First-principles data

Formula  Case  Method  Remark  Core-level In 3d binding-energy shift (relative to its element's mean in the defect-free film) [eV]
low-density a-InGaZnO$_4$ (ρ = 4.75 g/cm³)  In atom (neighbours O at 2.06, 2.09, 2.09, 2.14 and 2.29 Å; nearest metal Ga at 2.94 Å; 2.35 Å from the defect) at an O vacancy (charge +2; the missing O was bonded to 3 In; nearest metals In at 2.3 Å, In at 2.5 Å, In at 2.7 Å, Ga at 3.2 Å and Ga at 3.6 Å)  r²SCAN ΔSCF  not checked against measurements; a learned potential made the glass; without the cell's charged background, about 0.2 eV higher per unit of positive charge  0.53